{"compound": "amorphous oxide of In and Ga in the atomic ratio 1:5", "system": "Ga atom (with a share of the trapped electrons; neighbours O at 1.89, 1.91 and 2.03 Å; nearest metal Ga at 2.44 Å; 2.77 Å from the defect) at interstitial H (charge -1; as a hydroxyl; nearest metals Ga at 2.2 Å, In at 2.6 Å, Ga at 2.8 Å, Ga at 2.8 Å and Ga at 3.1 Å)", "method": "r2SCAN", "remark": "a learned potential made the glass; metals trap two of the electrons, and in HSE06 such forms are almost never as stable as charge +1; includes a lasting rearrangement of the glass", "ns(defect) − ns(no defect) within the same atom's sphere": 0.11}
{"compound": "In-Ga-Zn oxide (amorphous, 1:2:1 metal atomic ratio)", "system": "Ga atom (with a share of the trapped electrons; neighbours O at 1.86, 1.87 and 1.89 Å; nearest metal Ga at 2.49 Å; 5.09 Å from the defect) at interstitial H (charge -1; as a hydroxyl; nearest metals Zn at 2.3 Å, Ga at 2.6 Å, In at 2.7 Å, In at 2.7 Å and In at 2.8 Å)", "method": "r2SCAN", "remark": "a learned potential made the glass; metals trap two of the electrons, and in HSE06 such forms are almost never as stable as charge +1; includes a lasting rearrangement of the glass", "ns(defect) − ns(no defect) within the same atom's sphere": 0.08}